Simulation summary

| compound | symmetry | system | theory | result |
|---|---|---|---|---|
| Ga₃AlN₄ (gallium aluminum nitride) | No. 6 | - | r2SCAN | lattice thermal conductivity in its best direction at 300 K by the Boltzmann equation in r2SCAN 164.84 W/(m K) |
| Cu2HgSiSe4 | I-42m | - | r2SCAN+rVV10 | lattice thermal conductivity in its best direction at 300 K by the Boltzmann equation in r2SCAN 1.44 W/(m K) |
| zinc-blende AlP | F-43m | - | r2SCAN | lattice thermal conductivity in its best direction at 300 K by the Boltzmann equation in r2SCAN 106.44 W/(m K) |
| yttrium scandate | No. 62 | - | r2SCAN | lattice thermal conductivity in its best direction at 300 K by the Boltzmann equation in r2SCAN 3.59 W/(m K) |
| Ba₃Sc₂O₆ (barium scandium oxide) | No. 139 | - | r2SCAN | lattice thermal conductivity in its best direction at 300 K by the Boltzmann equation in r2SCAN 5.04 W/(m K) |
| Ga₈BiAs₇ (gallium bismuth arsenide) | No. 216 | - | r2SCAN | lattice thermal conductivity in its best direction at 300 K by the Boltzmann equation in r2SCAN 18.41 W/(m K); rise in the lattice thermal conductivity in r2SCAN at 300 K with one isotope of each element 1.32 % |
| In₃AlP₄ (indium aluminum phosphide) | No. 121 | temperature: 300 | r2SCAN+rVV10 | lattice thermal conductivity in its best direction at 300 K by the Boltzmann equation in r2SCAN 36.12 W/(m K); mean lattice thermal conductivity with one isotope of each element at 300 K by the Boltzmann equation in r2SCAN 35.47 W/(m K); share of the heat-carrying phonons' scattering that is by four-phonon collisions at 300 K by the Boltzmann equation in r2SCAN 17.5 %; free path beyond which half of the heat is carried at 300 K by the Boltzmann equation in r2SCAN 558.4 nm; lattice thermal conductivity along a at 300 K by the Boltzmann equation in r2SCAN 36.12 W/(m K); lattice thermal conductivity along b at 300 K by the Boltzmann equation in r2SCAN 36.12 W/(m K) |
| BaCdS₂ (barium cadmium sulfide) | No. 62 | - | r2SCAN | lattice thermal conductivity in its best direction at 300 K by the Boltzmann equation in r2SCAN 1.65 W/(m K); rise in the lattice thermal conductivity in r2SCAN at 300 K with one isotope of each element 0.7 % |
| LuAP | No. 62 | - | r2SCAN | lattice thermal conductivity in its best direction at 300 K by the Boltzmann equation in r2SCAN 11.55 W/(m K) |
| aluminum antimonide | - | - | r2SCAN+rVV10 | lattice thermal conductivity in its best direction at 300 K by the Boltzmann equation in r2SCAN 56.30 W/(m K); rise in the lattice thermal conductivity in r2SCAN with dispersion forces at 300 K with one isotope of each element 4.25 % |
| B6 Cd1 O18 Sr6 Zr1 | No. 148 | - | r2SCAN | lattice thermal conductivity in its best direction at 300 K by the Boltzmann equation in r2SCAN 1.62 W/(m K) |
| Ge1 In2 Se1 | No. 122 | - | r2SCAN+rVV10 | lattice thermal conductivity in its best direction at 300 K by the Boltzmann equation in r2SCAN 6.53 W/(m K) |
| BaGa₂Se₄ (barium gallium selenide) | No. 1 | temperature: 300 | r2SCAN | lattice thermal conductivity in its best direction at 300 K by the Boltzmann equation in r2SCAN 1.62 W/(m K); mean lattice thermal conductivity with one isotope of each element at 300 K by the Boltzmann equation in r2SCAN 1.27 W/(m K); share of the heat-carrying phonons' scattering that is by four-phonon collisions at 300 K by the Boltzmann equation in r2SCAN 9.0 %; free path beyond which half of the heat is carried at 300 K by the Boltzmann equation in r2SCAN 29.9 nm; lattice thermal conductivity along a at 300 K by the Boltzmann equation in r2SCAN 1.45 W/(m K); lattice thermal conductivity along b at 300 K by the Boltzmann equation in r2SCAN 1.60 W/(m K) |
| B2 S4 Sr1 | No. 14 | - | r2SCAN | lattice thermal conductivity in its best direction at 300 K by the Boltzmann equation in r2SCAN 2.89 W/(m K) |
| CuAl5Se8 | F-43m | - | r2SCAN | lattice thermal conductivity in its best direction at 300 K by the Boltzmann equation in r2SCAN 5.62 W/(m K) |
| Hf₃SnO₈ (hafnium tin oxide) | No. 3 | temperature: 300, grain: 1 | r2SCAN | lattice thermal conductivity in its best direction at 300 K by the Boltzmann equation in r2SCAN 13.13 W/(m K); mean lattice thermal conductivity with one isotope of each element at 300 K by the Boltzmann equation in r2SCAN 11.49 W/(m K); share of the heat-carrying phonons' scattering that is by four-phonon collisions at 300 K by the Boltzmann equation in r2SCAN 2.8 %; free path beyond which half of the heat is carried at 300 K by the Boltzmann equation in r2SCAN 58.8 nm; lattice thermal conductivity along a at 300 K by the Boltzmann equation in r2SCAN 13.01 W/(m K); lattice thermal conductivity along b at 300 K by the Boltzmann equation in r2SCAN 8.49 W/(m K) |